Simulation summary

MoSi2 [I4/mmm], Mo_Si-V_Si pair by DFT (r2SCAN) (remark: not checked against measurements; uses lower magnetic states in which it wasn't relaxed; may not be converged with the cell's size) → E_b for Si vacancy and Mo on Si's site (positive = bound) 1.99 eV
cross-layer V_Te–C_Te complex in freestanding single-layer 2H-MoTe2 by r2SCAN+rVV10 (remark: not checked against measurements) → E_b for neutral defects (positive = bound) 1.46 eV